First-principles data

Ag3 Be2 Cu1 Se8 Si2 in P-4, no. 81, donors: 10, acceptors: 10, bias: 0.3 | HSE06 with spin-orbit coupling | computed excess of the smallest direct bandgap over the fundamental bandgap 0.01 eV | n-side electron DOS mass 0.22 m_0